Calculated properties

## cubic CsPbBr₃, 2 GPa
DFT (PBE) results
calculated smallest direct gap: 1.455 eV

## CdI2-type MgI₂, biaxially strained by -1.2% in the (0001) plane
vdW-DF2 results
electron band mass: 0.52 m_0

## beta-Si₃N₄, starting from the P63 structure
MACE-MPA-0+D3(BJ) (machine-learned potential) results
total energy with respect to the P31c structure: -8.99 meV/atom

## Sb1 Sc1 Se1 Te2, 2D sheet, -0.5% uniaxial strain along the shortest lattice vector
DFT-LDA results
calculated VBM–CBM gap: 0.8 eV